an adlayer of Cp on N-terminated ε-TaN(10-11), 1.96 nm² cell by RPBE//rev-vdW-DF2 (remark: not checked against measurements) -> average formation energy per adsorbate at a coverage of 3.6 nm⁻², relative to gas-phase CH4 and H2 6.00 eV
C2H5 adlayer on the Al-terminated Al3Ta (110) facet, periodic surface cell of 1.4 square nanometres by r²SCAN+rVV10//rev-vdW-DF2 (remark: not checked against measurements; may be far too high, as forms that rebuild the surface were set aside) -> average formation energy per adsorbate at a coverage of 8.6 nm⁻², relative to gas-phase CH4 and H2 1.82 eV
adlayer of iPr-amd on Cu(111), 1.41 nm² cell, iPr-amd: N,N'-diisopropylacetamidinate by rev-vdW-DF2 (remark: not checked against measurements; the surface itself rearranges; at best metastable in rev-vdW-DF2; a forced packing, past saturation) -> average formation energy ΔE_form per adsorbed species at 2.8 adsorbates/nm², with gaseous CH4, NH3 and H2 as references 8.41 eV
adlayer of atomic N on Si-terminated MnP-type RhSi(011) (axes b < a < c), periodic surface cell of 1.58 square nanometres by rev-vdW-DF2 (remark: not checked against measurements) -> average formation energy per adsorbate with respect to N2 gas, 0.6 adsorbates/nm² 0.69 eV
an adlayer of SiCl on Rh(211), 1.07 nm² cell by RPBE//rev-vdW-DF2 (remark: the surface itself rearranges; at best metastable in rev-vdW-DF2; a forced packing, past saturation) -> average formation energy ΔE_form per adsorbed species at 13.1 adsorbates/nm², with gaseous SiH4, HCl and H2 as references -1.05 eV
an adlayer of HCOO on Mo(111), 1.2 nm² cell by RPBE//rev-vdW-DF2 (remark: the surface itself rearranges; at best metastable in rev-vdW-DF2; a forced packing, past saturation) -> average formation energy ΔE_form per adsorbed species at 13.3 adsorbates/nm², with gaseous H2O, CH4 and H2 as references 2.73 eV
CHC adlayer on the Si-terminated TiSi(210) surface (b < c < a), periodic surface cell of 0.97 square nanometres by RPBE//rev-vdW-DF2 (remark: not checked against measurements; the surface itself rearranges; at best metastable in rev-vdW-DF2) -> average formation energy per adsorbate at a coverage of 10.3 nm⁻², relative to gas-phase CH4 and H2 4.30 eV
adlayer of atomic Si on Si/Ti-terminated C54-TiSi2(131) (axes a < b < c), periodic surface cell of 1.11 square nanometres by r²SCAN+rVV10//rev-vdW-DF2 (remark: not checked against measurements) -> average formation energy per adsorbate at a coverage of 17.2 nm⁻², relative to gas-phase SiH4 and H2 -0.12 eV